Computed values

BaCoTeO₆ (P312), bands: r2scan, kelvin: 600 / r2SCAN+DMFT on the frontier bands at 600 K / instantaneous local moment along one axis by DMFT on the frontier bands: 1 μB
silver ruthenium oxide (AgRuO₄) (I4₁/a), bands: r2scan, kelvin: 600 / r2SCAN+DMFT on the frontier bands at 600 K / instantaneous local moment along one axis by DMFT on the frontier bands: 0.99 μB